First-principles data

r2SCAN+rVV10 predicts that a neutral Ga monovacancy (site 2 of 7) in Ga₇P₄As₂Sb in Cm, monoclinic (relative to the pure elements, supercell of 42 atoms) (remark: doubtful: it includes the strain energy of another functional's geometry) has a defect formation energy of 4.06 eV.
DFT-HSE06 predicts that a neutral Ga interstitial in Sr2IrCu3Ga4 in P-4m2 (30-atom cell, from the pure elements) (remark: doubtful: it includes the strain energy of another functional's geometry) has a defect formation energy of 1.32 eV.
r2SCAN+rVV10 predicts that neutral Sc on the Mg site in Mg₃Sc₆O in R-3m, rhombohedral (relative to the pure elements, supercell of 40 atoms) has a defect formation energy of -0.13 eV.
DFT-PBEsol gives a neutral Ar interstitial in zinc-blende GaSb in F-43m (32-atom cell, Sb-rich) a defect formation energy of 2.89 eV.